First-principles data

Q: What does r2SCAN give for CrFeRuSi [F-43m]?
A: The Néel point is 67 K, the mean-field transition temperature T_MF is 91 K, the Curie–Weiss temperature is -416 K, the energy width of the spin-wave spectrum is 198 meV, the speed of the fastest magnons is 34 km/s and the minimum spin-wave velocity is 24 km/s.

Task: estimate the r2SCAN result for V3NiAu [I4mm] (remark: The state that began with all its spins parallel has lost its moments, and lies 14 meV per spin above this order in r2SCAN, which is far less than parallel spins do in the model. So its spins don't follow the model, and none of these values can be relied on).
Answer: Néel point 250 K, mean-field transition temperature T_MF 462 K, Curie–Weiss temperature -309 K and speed of the fastest magnons 59 km/s

Q: What does r2SCAN give for Li6Fe2O7 [P-1]?
A: The Néel point is 178 K.

Task: estimate the r2SCAN result for MnNiAs4 [P2/m].
Answer: Néel point 276 K, mean-field transition temperature T_MF 348 K, Curie–Weiss temperature 38 K, energy width of the spin-wave spectrum 97 meV, speed of the fastest magnons 26 km/s and minimum spin-wave velocity 19 km/s

Task: estimate the r²SCAN+U result for EuAg2GeSe4 [I222].
Answer: Néel point 6.6 K, mean-field transition temperature T_MF 8.7 K, Curie–Weiss temperature -8.9 K, energy width of the spin-wave spectrum 0.66 meV and speed of the fastest magnons 0.39 km/s

Q: What does r2SCAN give for LaCoGa2 [Cmmm]?
A: The Néel point is 398 K, the energy width of the spin-wave spectrum is 387 meV and the speed of the fastest magnons is 150 km/s.

Task: estimate the r2SCAN result for CaFe2Si2B [P4/mmm].
Answer: Néel point 746 K

Task: estimate the r2SCAN result for VTeF2 [P2/c].
Answer: Néel point 63 K, mean-field transition temperature T_MF 151 K, Curie–Weiss temperature -102 K, energy width of the spin-wave spectrum 32 meV, speed of the fastest magnons 11 km/s and minimum spin-wave velocity 2.6 km/s